Formula  System  Method  Remark  Result
thermal ALD of ZrAl3 on Al-terminated D023-ZrAl3(110) from Zr(N(CH3)2)4, then AlCl3, then H2  doses: 10 Pa for 2 s then 100 Pa for 10 s then 100 Pa for 10 s, with 5 s purges  a mean-field microkinetic model on rev-vdW-DF2 (worse than guessing on published processes)  this model missed its lab check; growth from the precursor alone may be false; the model has no sink for the precursor's carbon, so any that stays limits growth; some by-products' volatility is assumed; saturation is unsure, as dense layers rebuild the surface; etching, with solid C favoured; that may be false, as this functional puts deposition too far uphill; the amount may depend on the film's assumed reach; the precursor alone deposits more if its residues can form a compound; etching may be this functional's error  net per-cycle Al growth at 400 °C -11 atoms/nm²; net per-cycle Zr growth at 400 °C -3.8 atoms/nm²
4H-silicon carbide  vacancy–S complex (VSi–SC), 4H polytype, charge -1, spin 1/2, on the hexagonal site of C and the quasi-cubic site of Si, about C1 symmetry, nucleus: Si with 4 C at 1.85 to 1.89 Å, 1.85 Å from the atom with the most spin  DD-PBE0 on HSE06 geometries  the isotropic part lacks core polarization  ²⁹Si Fermi contact term 28.9 MHz; ²⁹Si anisotropic hyperfine parameter b (with A∥ = a + 2b) 1.24 MHz
amorphous ternary oxide containing indium and gallium in a mole ratio of 1 to 2  O atom (bonded to 2 In and 1 Ga; 2.65 Å from the defect) at an O vacancy holding two H (charge +2; as one H on metal and a hydroxyl; the missing O was bonded to 1 In and 2 Ga; nearest metals Ga at 1.9 Å, In at 2.2 Å, Ga at 2.5 Å, Ga at 2.8 Å and Ga at 3.6 Å)  r²SCAN  such values missed their lab check; a learned potential made the glass  ¹⁷O C_Q 4.70 MHz; EFG asymmetry parameter η 0.41
dissociation of Al(CH3CH(CH2)CH3)3* into Al(CH3CH(CH2)CH3)2* and CH3CH(CH2)CH3* on Al-terminated Ni2Al3(10-11)  -  harmonic transition-state theory on rev-vdW-DF2  this method missed its lab check on barriers  log₁₀ of the forward rate constant kf (s⁻¹) at 200 °C 12.5; log₁₀ of the forward rate constant kf (s⁻¹) at 300 °C 12.5; log₁₀ of the forward rate constant kf (s⁻¹) at 400 °C 12.5; lg(k_rev/s⁻¹) at 300 °C, site-normalised, unit coverages 4.2; log10 γ at 300 °C, γ = reaction probability per gas-surface collision 0.0
dissociation of adsorbed SiClCH3 into adsorbed SiCH3 and Cl on the Co/Si-terminated CoSi2(110) surface  -  harmonic transition-state theory on RPBE//rev-vdW-DF2  -  log₁₀ of the forward rate constant kf (s⁻¹) at 200 °C 10.2; log₁₀ of the forward rate constant kf (s⁻¹) at 300 °C 10.7; log₁₀ of the forward rate constant kf (s⁻¹) at 400 °C 10.9; lg(k_rev/s⁻¹) at 300 °C, site-normalised, unit coverages 7.0
gaseous AlOF2  name: difluorooxoaluminium  G0W0@ωB97X-D3(BJ)//ωB97X-D3(BJ)  not checked against measurements  binding energy of the occupied level numbered 1 from the HOMO, degenerate sets counted once 13.1 eV; binding energy of the occupied level numbered 2 from the HOMO, degenerate sets counted once 13.9 eV; binding energy of the occupied level numbered 3 from the HOMO, degenerate sets counted once 14.2 eV; binding energy of the occupied level numbered 4 from the HOMO, degenerate sets counted once 15.0 eV; binding energy of the occupied level numbered 5 from the HOMO, degenerate sets counted once 15.3 eV; binding energy of the occupied level numbered 6 from the HOMO, degenerate sets counted once 15.9 eV
the reactant complex of the gas-phase abstraction Cu(iPr-amd) + O → Cu(CH3CH(CH3)NC(CH3)NC(CH3)CH3) + OH  triplet; iPr-amd: N,N'-diisopropylacetamidinate  ωB97X-D3(BJ)  -  length of the C–H bond that is cleaved in the reaction 1.11 Å; Mayer bond order of the C–H bond broken in the reaction 0.91; O–H distance (bond formed in the reaction) 5.40 Å; Mayer bond order of the new O–H bond made by the reaction 0.00
β-Si3N4(0001) covered with NH2 (6.0 nm⁻²) and NH (6.0 nm⁻²)  band of the symmetric N-H stretch of weakly hydrogen-bonded NH2 bonded to Si (3 modes per cell) at the reacting site before the step N-H* + Si(nPr)(OMe)3 → N-Si(nPr)(OMe)2* + MeOH, simulation cell of 1.5 nm²  r²SCAN+rVV10  not checked against measurements  surface-normal component of the infrared intensity per cell 0.0 km/mol